Q: What does r2SCAN with HSE06 band edges give for an interstitial H atom (H_i) in In4Sn3O12 in P1 (growth conditions giving the lowest defect formation energy)?
A: The defect formation energy at the valence band maximum (q = +1) is -2.04 eV and the defect formation energy at the valence band maximum (q = 0) is 0.69 eV.